Relaxed structures from a DFT study of Zn on Si's site at the 30° Shockley partial in Si (Fd-3m)

They can include metastable forms and reference structures, such as a clean host or a free molecule. Learned potentials proposed many of the starting structures, and made any amorphous part.

The defect in the dipole's cell (Si575Zn, charge -1, net moment 1 μB), relaxed in r2SCAN:
576
Lattice="20.5541 -18.8822 0.9265 19.5229 18.8822 -0.7957 0 0 15.3992" pbc="T T T"
Si 11.987 9.029 -0.314
Si 27.566 9.824 -0.266
Si 16.498 5.889 -0.15
Si 25.383 6.669 -0.18
Si 25.361 9.018 -0.186
Si 14.227 9.814 -0.197
Si 14.248 12.182 -0.171
Si 21.021 2.739 -0.052
Si 16.551 3.532 -0.087
Si 23.229 3.528 -0.079
Si 23.173 5.88 -0.129
Si 18.724 6.667 -0.124
Si 18.704 9.024 -0.135
Si 20.928 9.805 -0.133
Si 20.936 12.162 -0.102
Si 23.156 12.947 -0.13
Si 16.492 12.955 -0.107
Si 23.191 15.304 -0.063
Si 16.552 15.316 -0.032
Si 18.796 16.105 -0.011
Si 12.379 -0.411 0.139
Si 14.552 0.388 0.065
Si 21.122 0.385 0.053
Si 25.77 -2.752 0.229
Zn 30.379 -3.436 0.329
Si 12.422 -2.779 0.264
Si 28.105 -6.687 0.398
Si 10.287 -6.035 0.435
Si 10.283 -3.727 0.436
Si 30.301 -5.821 0.54
Si 8.047 -6.727 0.555
Si 5.875 -2.775 0.672
Si 32.593 -2.684 0.913
Si 5.95 -0.394 0.85
Si 3.785 0.407 0.944
Si 39.548 -0.409 1.073
Si 37.357 0.397 1.127
Si 4.062 2.761 1.165
Si 6.33 3.528 1.245
Si 32.87 -0.368 1.313
Si 6.375 5.891 1.319
Si 33.12 3.61 1.436
Si 33.135 5.948 1.48
Si 8.625 6.646 1.52
Si 30.912 2.873 1.649
Si 28.701 6.716 1.606
Si 28.688 9.054 1.63
Si 10.881 9.83 1.595
Si 9.185 -0.625 1.717
Si 10.949 2.693 1.68
Si 13.135 5.878 1.682
Si 26.506 5.894 1.732
Si 15.353 9.031 1.741
Si 24.252 9.798 1.749
Si 24.354 2.741 1.844
Si 13.173 3.516 1.761
Si 26.552 3.541 1.778
Si 19.842 5.88 1.81
Si 15.365 6.669 1.76
Si 22.06 6.662 1.798
Si 22.036 9.015 1.788
Si 17.586 9.81 1.787
Si 24.252 12.147 1.776
Si 17.602 12.17 1.818
Si 19.833 12.952 1.834
Si 28.863 -0.393 1.91
Si 24.485 0.386 1.923
Si 17.68 2.744 1.86
Si 19.898 3.525 1.863
Si 19.885 15.31 1.907
Si 22.11 16.105 1.887
Si 15.598 -0.4 2.039
Si 22.278 -0.402 1.968
Si 11.245 0.367 2.036
Si 17.803 0.391 1.999
Si 17.962 -16.116 2.099
Si 20.187 -15.32 2.081
Si 20.181 -3.535 2.106
Si 15.726 -2.754 2.125
Si 22.4 -2.755 2.107
Si 20.239 -12.962 2.152
Si 15.823 -12.155 2.205
Si 22.469 -12.179 2.168
Si 15.823 -9.807 2.229
Si 22.488 -9.819 2.196
Si 18.039 -9.024 2.191
Si 24.72 -9.041 2.241
Si 18.018 -6.672 2.177
Si 24.716 -6.677 2.218
Si 13.57 -5.905 2.241
Si 20.236 -5.889 2.165
Si 13.527 -3.552 2.19
Si 26.934 -3.532 2.191
Si 11.387 -9.065 2.348
Si 26.95 -5.898 2.285
Si 9.168 -2.885 2.327
Si 29.149 -2.705 2.31
Si 30.913 0.613 2.257
Si 29.201 -9.855 2.4
Si 11.375 -6.727 2.37
Si 31.442 -6.681 2.45
Si 6.94 -5.958 2.5
Si 6.96 -3.619 2.547
Si 33.687 -5.899 2.67
Si 33.776 -3.53 2.747
Si 7.255 0.363 2.699
Si 36.032 -2.776 2.847
Si 2.715 -0.408 2.863
Si 0.525 0.397 2.917
Si 36.299 -0.418 3.054
Si 34.144 0.409 3.151
Si 7.476 2.704 3.152
Si 34.207 2.781 3.319
Si 32.029 6.718 3.424
Si 9.747 3.431 3.538
Si 29.796 3.716 3.538
Si 9.752 5.822 3.479
Si 29.789 6.025 3.542
Si 11.994 9.017 3.542
Si 11.99 6.64 3.586
Si 27.581 9.809 3.583
Si 14.317 2.735 3.728
Si 27.659 2.763 3.701
Si 16.492 5.884 3.701
Si 23.183 5.88 3.719
Si 18.719 6.665 3.727
Si 25.394 6.672 3.666
Si 18.703 9.023 3.713
Si 25.367 9.022 3.663
Si 14.229 9.814 3.657
Si 20.928 9.806 3.716
Si 14.247 12.185 3.678
Si 20.942 12.164 3.746
Si 23.165 12.95 3.718
Si 16.492 12.953 3.75
Si 27.716 0.391 3.813
Si 21.028 2.74 3.795
Si 16.543 3.526 3.765
Si 23.238 3.525 3.767
Si 16.565 15.312 3.838
Si 23.213 15.308 3.783
Si 18.959 -0.396 3.914
Si 25.541 -0.407 3.89
Si 14.438 0.385 3.946
Si 21.164 0.387 3.89
Si 18.798 16.104 3.854
Si 21.274 -16.116 3.999
Si 23.516 -15.322 4.023
Si 16.85 -3.539 4.048
Si 19.058 -2.75 4.021
Si 12.226 -0.429 4.046
Si 16.889 -15.305 4.05
Si 16.921 -12.952 4.113
Si 23.576 -12.963 4.096
Si 19.14 -12.168 4.086
Si 19.148 -9.812 4.113
Si 21.371 -9.032 4.117
Si 21.354 -6.675 4.1
Si 16.904 -5.891 4.102
Si 23.58 -5.899 4.125
Si 23.533 -3.543 4.053
Si 12.414 -2.775 4.121
Si 25.758 -2.755 4.081
Si 25.818 -12.187 4.161
Si 12.509 -9.833 4.244
Si 25.846 -9.819 4.181
Si 14.714 -9.028 4.164
Si 14.694 -6.679 4.154
Si 28.098 -6.658 4.244
Si 28.086 -9.039 4.297
Si 10.243 -5.915 4.292
Si 30.342 -5.848 4.344
Si 10.224 -3.555 4.299
Si 30.362 -3.458 4.271
Si 8.044 -6.727 4.407
Si 5.916 -2.794 4.515
Si 6.13 -0.432 4.638
Si 32.645 -2.734 4.665
Si 3.923 0.39 4.748
Si 30.942 0.613 4.711
Si 32.993 -0.4 5.033
Si 39.497 -0.408 4.966
Si 37.307 0.397 5.033
Si 4.082 2.755 5.004
Si 6.345 3.519 5.078
Si 6.385 5.888 5.16
Si 33.134 3.62 5.26
Si 33.139 5.955 5.328
Si 30.935 2.864 5.37
Si 8.631 6.647 5.364
Si 10.876 9.842 5.434
Si 10.922 2.679 5.546
Si 13.127 5.864 5.54
Si 28.697 6.721 5.504
Si 28.687 9.058 5.504
Si 13.159 3.497 5.619
Si 26.546 3.542 5.627
Si 26.501 5.896 5.588
Si 15.36 6.661 5.612
Si 22.061 6.662 5.642
Si 15.353 9.024 5.591
Si 22.035 9.015 5.636
Si 17.587 9.804 5.638
Si 24.25 9.797 5.597
Si 24.247 12.145 5.63
Si 28.992 -0.362 5.675
Si 17.684 2.745 5.706
Si 24.349 2.74 5.699
Si 19.9 3.527 5.709
Si 19.843 5.881 5.656
Si 17.607 12.163 5.668
Si 19.838 12.95 5.682
Si 22.126 16.105 5.731
Si 15.632 -0.401 5.842
Si 22.255 -0.403 5.844
Si 17.828 0.393 5.818
Si 24.455 0.385 5.814
Si 19.9 15.307 5.756
Si 20.184 -15.317 5.939
Si 17.956 -16.114 5.961
Si 20.237 -12.959 6.005
Si 22.467 -12.173 6.021
Si 22.489 -9.813 6.046
Si 18.04 -9.023 6.043
Si 18.015 -6.671 6.031
Si 20.233 -5.89 6.018
Si 13.533 -3.556 6.038
Si 20.178 -3.536 5.958
Si 26.927 -3.512 6.045
Si 15.73 -2.755 5.965
Si 22.396 -2.756 5.959
Si 11.089 0.347 5.987
Si 15.827 -12.152 6.051
Si 15.824 -9.804 6.08
Si 24.723 -9.033 6.093
Si 24.719 -6.669 6.067
Si 13.575 -5.908 6.083
Si 26.956 -5.881 6.14
Si 29.167 -2.694 6.12
Si 11.387 -9.068 6.173
Si 11.378 -6.731 6.171
Si 29.202 -9.852 6.251
Si 31.444 -6.656 6.322
Si 9.142 -2.874 6.306
Si 6.934 -5.96 6.355
Si 6.942 -3.623 6.426
Si 33.69 -5.897 6.528
Si 33.731 -3.527 6.617
Si 35.996 -2.766 6.689
Si 2.779 -0.407 6.662
Si 0.587 0.398 6.73
Si 7.09 0.393 6.653
Si 36.153 -0.4 6.941
Si 9.14 -0.622 6.962
Si 7.447 2.723 7.023
Si 33.944 0.421 7.051
Si 34.159 2.784 7.17
Si 9.745 5.83 7.333
Si 32.029 6.72 7.274
Si 9.732 3.442 7.393
Si 29.853 3.545 7.375
Si 29.831 5.906 7.384
Si 11.983 6.651 7.433
Si 11.989 9.033 7.389
Si 27.566 9.825 7.433
Si 27.662 2.764 7.545
Si 25.381 6.673 7.515
Si 25.36 9.021 7.511
Si 14.23 9.813 7.504
Si 14.251 12.181 7.531
Si 27.855 0.417 7.616
Si 14.332 2.732 7.575
Si 21.019 2.74 7.645
Si 16.551 3.532 7.613
Si 23.228 3.527 7.616
Si 16.499 5.889 7.551
Si 23.172 5.881 7.568
Si 18.725 6.667 7.577
Si 18.704 9.023 7.566
Si 20.929 9.804 7.567
Si 20.936 12.161 7.6
Si 23.156 12.947 7.571
Si 16.495 12.953 7.593
Si 23.195 15.303 7.64
Si 25.641 -0.397 7.717
Si 21.12 0.386 7.748
Si 16.554 15.313 7.673
Si 18.798 16.105 7.692
Si 21.29 -16.116 7.844
Si 12.38 -0.412 7.839
Si 18.915 -0.398 7.773
Si 14.553 0.386 7.765
Si 16.861 -15.317 7.903
Si 23.529 -15.324 7.864
Si 23.582 -12.964 7.94
Si 19.131 -12.173 7.938
Si 21.357 -6.674 7.949
Si 16.839 -3.537 7.899
Si 23.535 -3.535 7.901
Si 19.046 -2.751 7.869
Si 25.763 -2.748 7.934
Si 16.909 -12.959 7.965
Si 25.824 -12.192 8.006
Si 19.147 -9.815 7.963
Si 25.847 -9.823 8.03
Si 14.707 -9.032 8.015
Si 21.371 -9.032 7.968
Si 14.682 -6.682 8.007
Si 16.893 -5.891 7.954
Si 23.584 -5.894 7.976
Si 12.422 -2.779 7.963
Si 12.493 -9.817 8.095
Si 28.085 -9.039 8.148
Si 28.089 -6.657 8.102
Si 10.287 -6.035 8.134
Si 10.283 -3.727 8.135
Si 30.329 -3.442 8.135
Si 30.326 -5.834 8.211
Si 8.047 -6.726 8.255
Si 5.878 -2.775 8.373
Si 32.598 -2.718 8.543
Si 5.952 -0.394 8.551
Si 3.788 0.408 8.645
Si 39.549 -0.409 8.773
Si 37.357 0.396 8.829
Si 4.064 2.763 8.865
Si 6.332 3.53 8.944
Si 32.822 -0.375 8.99
Si 6.377 5.895 9.02
Si 33.115 3.609 9.136
Si 33.133 5.947 9.18
Si 8.626 6.65 9.219
Si 30.906 2.875 9.348
Si 28.7 6.719 9.305
Si 28.687 9.056 9.329
Si 10.873 9.847 9.287
Si 9.185 -0.625 9.417
Si 10.949 2.693 9.38
Si 13.136 5.877 9.381
Si 26.502 5.903 9.427
Si 15.351 9.034 9.445
Si 24.253 9.797 9.449
Si 24.349 2.744 9.54
Si 13.174 3.514 9.46
Si 26.544 3.553 9.469
Si 19.843 5.879 9.509
Si 15.365 6.671 9.461
Si 22.06 6.661 9.497
Si 22.037 9.015 9.488
Si 17.586 9.81 9.488
Si 24.252 12.146 9.477
Si 17.599 12.17 9.523
Si 19.831 12.952 9.535
Si 28.828 -0.376 9.628
Si 24.474 0.39 9.621
Si 17.681 2.743 9.56
Si 19.899 3.525 9.562
Si 19.884 15.309 9.608
Si 22.11 16.105 9.587
Si 15.599 -0.401 9.739
Si 22.27 -0.401 9.663
Si 11.246 0.367 9.735
Si 17.804 0.391 9.698
Si 17.962 -16.117 9.8
Si 20.188 -15.32 9.782
Si 20.172 -3.536 9.801
Si 15.726 -2.754 9.824
Si 22.387 -2.754 9.801
Si 20.239 -12.962 9.852
Si 15.821 -12.156 9.905
Si 22.469 -12.178 9.868
Si 15.822 -9.808 9.929
Si 22.487 -9.818 9.895
Si 18.037 -9.026 9.891
Si 24.72 -9.039 9.943
Si 18.016 -6.673 9.876
Si 24.711 -6.676 9.919
Si 13.57 -5.905 9.941
Si 20.233 -5.89 9.865
Si 13.527 -3.552 9.89
Si 26.901 -3.523 9.904
Si 11.386 -9.062 10.048
Si 26.942 -5.888 9.999
Si 9.17 -2.885 10.028
Si 29.127 -2.705 9.989
Si 30.888 0.616 9.961
Si 29.199 -9.849 10.105
Si 11.374 -6.725 10.07
Si 31.44 -6.649 10.183
Si 6.941 -5.958 10.2
Si 6.961 -3.619 10.248
Si 33.692 -5.901 10.376
Si 7.256 0.364 10.399
Si 33.729 -3.536 10.464
Si 36.003 -2.775 10.531
Si 2.715 -0.408 10.562
Si 0.524 0.397 10.617
Si 36.284 -0.419 10.748
Si 34.117 0.379 10.846
Si 7.476 2.704 10.852
Si 34.195 2.762 11.013
Si 32.027 6.72 11.123
Si 9.747 3.432 11.236
Si 29.79 3.718 11.238
Si 9.752 5.824 11.178
Si 29.787 6.026 11.241
Si 11.989 9.026 11.237
Si 11.988 6.646 11.278
Si 27.581 9.81 11.283
Si 14.318 2.735 11.427
Si 27.644 2.784 11.392
Si 16.493 5.884 11.401
Si 23.183 5.88 11.419
Si 18.72 6.665 11.427
Si 25.393 6.673 11.366
Si 18.703 9.023 11.414
Si 25.367 9.023 11.363
Si 14.224 9.821 11.358
Si 20.928 9.806 11.416
Si 14.235 12.193 11.397
Si 20.941 12.164 11.446
Si 23.164 12.949 11.418
Si 27.679 0.427 11.506
Si 21.028 2.74 11.495
Si 16.544 3.526 11.465
Si 23.237 3.526 11.467
Si 16.483 12.956 11.451
Si 16.54 15.316 11.531
Si 23.213 15.307 11.482
Si 18.782 16.104 11.546
Si 18.958 -0.396 11.614
Si 25.517 -0.399 11.592
Si 14.439 0.386 11.646
Si 21.163 0.387 11.591
Si 21.274 -16.117 11.699
Si 16.879 -15.316 11.748
Si 23.516 -15.322 11.723
Si 16.85 -3.539 11.749
Si 23.51 -3.541 11.745
Si 19.058 -2.75 11.721
Si 12.226 -0.428 11.745
Si 16.916 -12.959 11.812
Si 23.575 -12.963 11.796
Si 19.135 -12.173 11.785
Si 19.145 -9.816 11.812
Si 21.368 -9.034 11.816
Si 21.352 -6.677 11.8
Si 16.904 -5.891 11.803
Si 23.577 -5.898 11.829
Si 12.415 -2.774 11.821
Si 25.722 -2.749 11.782
Si 25.817 -12.187 11.862
Si 12.508 -9.832 11.943
Si 25.844 -9.819 11.883
Si 14.713 -9.027 11.863
Si 14.693 -6.678 11.854
Si 28.084 -9.036 12.002
Si 28.091 -6.655 11.955
Si 10.243 -5.914 11.992
Si 10.225 -3.554 12
Si 30.307 -3.429 11.998
Si 8.045 -6.726 12.107
Si 30.325 -5.824 12.075
Si 5.916 -2.793 12.214
Si 6.13 -0.431 12.337
Si 32.602 -2.738 12.39
Si 3.922 0.389 12.447
Si 30.92 0.607 12.416
Si 32.971 -0.406 12.744
Si 39.489 -0.41 12.661
Si 37.297 0.393 12.731
Si 4.081 2.753 12.704
Si 6.344 3.518 12.777
Si 6.383 5.885 12.86
Si 33.129 3.615 12.956
Si 33.138 5.951 13.024
Si 30.929 2.86 13.068
Si 8.629 6.645 13.063
Si 10.873 9.844 13.13
Si 10.921 2.68 13.245
Si 13.125 5.868 13.235
Si 28.697 6.721 13.205
Si 28.687 9.058 13.204
Si 28.947 -0.361 13.335
Si 13.158 3.501 13.315
Si 26.544 3.547 13.33
Si 26.5 5.898 13.29
Si 15.359 6.662 13.31
Si 22.062 6.662 13.343
Si 15.35 9.026 13.29
Si 22.035 9.015 13.336
Si 17.585 9.806 13.336
Si 24.251 9.796 13.298
Si 24.247 12.144 13.33
Si 17.685 2.745 13.406
Si 24.347 2.743 13.402
Si 19.902 3.526 13.41
Si 19.844 5.881 13.356
Si 17.604 12.166 13.367
Si 19.836 12.95 13.38
Si 19.891 15.308 13.449
Si 22.12 16.105 13.427
Si 15.633 -0.4 13.543
Si 22.251 -0.403 13.547
Si 17.829 0.392 13.519
Si 24.449 0.389 13.522
Si 20.179 -15.32 13.638
Si 17.952 -16.118 13.659
Si 20.234 -12.962 13.704
Si 22.464 -12.174 13.72
Si 22.487 -9.814 13.745
Si 18.039 -9.025 13.743
Si 18.015 -6.672 13.731
Si 20.233 -5.891 13.719
Si 13.534 -3.555 13.739
Si 20.178 -3.536 13.659
Si 26.91 -3.498 13.718
Si 15.731 -2.754 13.666
Si 22.394 -2.756 13.662
Si 11.088 0.348 13.686
Si 15.825 -12.154 13.75
Si 15.823 -9.805 13.779
Si 24.72 -9.033 13.795
Si 24.724 -6.668 13.768
Si 13.576 -5.908 13.783
Si 29.11 -2.652 13.839
Si 11.387 -9.067 13.873
Si 11.379 -6.73 13.871
Si 26.956 -5.87 13.852
Si 29.201 -9.855 13.953
Si 9.142 -2.874 14.005
Si 31.418 -6.657 14.054
Si 6.934 -5.96 14.054
Si 6.942 -3.623 14.126
Si 33.664 -5.885 14.243
Si 33.698 -3.513 14.356
Si 35.975 -2.767 14.388
Si 2.775 -0.407 14.359
Si 0.581 0.395 14.426
Si 7.089 0.393 14.352
Si 36.149 -0.403 14.641
Si 9.14 -0.622 14.661
Si 7.446 2.723 14.722
Si 33.943 0.425 14.753
Si 34.158 2.785 14.865
Si 9.744 5.83 15.032
Si 32.03 6.717 14.972
Si 9.731 3.442 15.092
Si 29.853 3.542 15.077
Si 29.832 5.903 15.084
Si 11.983 6.65 15.13
Si 27.663 2.759 15.247
Si 27.86 0.413 15.308
Si 14.331 2.735 15.273
Si 25.646 -0.4 15.418
Si 21.285 -16.12 15.542
Si 18.916 -0.398 15.476
Si 16.86 -15.315 15.602
Si 23.524 -15.329 15.563
Si 23.576 -12.972 15.639
Si 19.131 -12.172 15.637
Si 21.359 -6.673 15.649
Si 16.842 -3.537 15.6
Si 23.541 -3.534 15.604
Si 19.05 -2.751 15.573
Si 16.909 -12.958 15.664
Si 25.815 -12.204 15.705
Si 19.147 -9.815 15.663
Si 25.838 -9.84 15.727
Si 14.707 -9.032 15.714
Si 21.371 -9.031 15.667
Si 14.683 -6.682 15.706
Si 16.894 -5.891 15.654
Si 23.586 -5.893 15.675
Si 12.494 -9.819 15.794
Si 28.068 -9.056 15.847
